Simulation summary

According to r2SCAN, the (011) face of PbMg8Si7F48 (space group #1) (remark: may be polar) has a surface energy of 0.43 J/m².
At the r2SCAN level, the (10-1) face of Sr2PaN3 (space group #12) shows a surface energy of 0.73 J/m².
At the r2SCAN level, the (100) face of LiLuHf4Zr15O39 (space group #1) shows a surface energy of 1.29 J/m².
At the r2SCAN level, the (10-10) face of Ta36AuSi17C18 (space group #187) shows a surface energy of 2.16 J/m².
At the r²SCAN+rVV10 level, the (111) face of TbBiTe (space group #129) shows a surface energy of 0.64 J/m².
According to r2SCAN, the (010) face of Bi5Ti2Ta15Nb2O54 (space group #1) has a surface energy of 0.87 J/m².
At the r²SCAN+rVV10 level, the (100) face of ZnInSnN3 (space group #9) (remark: may be polar) shows a surface energy of 1.76 J/m².
According to r²SCAN+rVV10, the (100) surface of Ba4Bi2Te (space group I-42d) has a surface energy of 0.59 J/m².
At the r2SCAN level, the (111) face of CoNi2Si3 (space group #65) shows a surface energy of 1.92 J/m².
According to r2SCAN, the (001) surface of Sc2Zr5GeS14 (space group P-1) (remark: may be polar) has a surface energy of 0.17 J/m².
According to r2SCAN, the (010) surface of Hf2TaC3 (space group Immm) has a surface energy of 1.74 J/m².
According to PBEsol, the (001) face of Ti7AgGa2 (space group #123) has a surface energy of 1.65 J/m².
At the r²SCAN+rVV10 level, the (100) face of TeSe4 (space group #9) shows a surface energy of 0.11 J/m².
At the r2SCAN level, the (110) surface of Ag8PbMg16HgGa6S32 (space group P-42m) shows a surface energy of 0.58 J/m².
At the r2SCAN level, the (11-2) face of AlVO(PO4) (space group #15) shows a surface energy of 1.28 J/m².
According to r²SCAN+rVV10, the (013) surface of MnP-type PdSi (space group Pnma) has a surface energy of 1.55 J/m².
At the r²SCAN+rVV10 level, the (211) face of kesterite Ag2ZnSiS4 shows a surface energy of 0.65 J/m².
According to r2SCAN, the (012) face of NdTaO4 (space group #14) has a surface energy of 1.02 J/m².
At the r2SCAN level, the (10-12) surface of HfTiW2C4 (space group P-3m1) shows a surface energy of 2.67 J/m².
At the r2SCAN level, the (131) surface of MnNi2Pt3 (space group Cmmm) shows a surface energy of 1.81 J/m².
According to r2SCAN, the (110) face of Sr2ScAlO5 (space group #46) has a surface energy of 1.48 J/m².
According to r²SCAN+rVV10, the (100) face of ordered CdTe0.0625S0.9375 (space group #229) has a surface energy of 0.52 J/m².
According to r2SCAN, the (10-10) face of Pt3Sn (space group #194) has a surface energy of 1.32 J/m².
At the r²SCAN+rVV10 level, the (01-15) face of CaH3IO6 (space group #146) shows a surface energy of 0.69 J/m².
At the r2SCAN level, the (100) face of ZnIn2Se2S2 (space group #216) (remark: may be polar) shows a surface energy of 0.48 J/m².
At the r2SCAN level, the (112) face of FeNi12Ga2Sb (space group #139) shows a surface energy of 2.12 J/m².
According to r2SCAN, the (100) surface of CaHf15O31 (space group P1) has a surface energy of 1.40 J/m².
At the r²SCAN+U+rVV10 level, the (10-11) face of Mn13Ge2I24 (space group #147) shows a surface energy of 0.20 J/m².
At the r2SCAN level, the (210) face of La3GeC (space group #62) shows a surface energy of 0.80 J/m².
At the r2SCAN level, the (21-30) surface of CaNi2Zn3 (space group P6/mmm) (no spin) shows a surface energy of 1.31 J/m².
At the r²SCAN+rVV10 level, the (100) surface of Zn3AsTe2 (space group Pbca) shows a surface energy of 0.41 J/m².
At the r2SCAN level, the (10-11) face of Ba3Ca4H12BrCl (space group #174) shows a surface energy of 0.48 J/m².